{"compound": "triclinic O8ScTa2Y", "space_group": "P1", "method": "PBEsol", "E_mix (ref. YTaO4 and ScTaO4, both P21) [meV/atom]": 8.218}